First-principles data

HSE06 hybrid DFT predicts that the N self-interstitial paired with a B dopant on an Al site in aluminum nitride AlN (charge +2, spin 1/2, about Cs symmetry, nucleus: Al with 4 N at 1.85 to 2.09 Å, 2.98 Å from the atom with the most spin, mean of 2 alike) has a quadrupole coupling eQVzz/h of ²⁷Al of 13.2 MHz, a field-gradient asymmetry η of 0.26, a net spin on the atom (in its Voronoi cell) of 0.021 electrons, a net s spin on the atom (in its PAW sphere) of 0.003 electrons, a net p spin on the atom (in its PAW sphere) of 0.009 electrons and a net d spin on the atom (in its PAW sphere) of 0.003 electrons.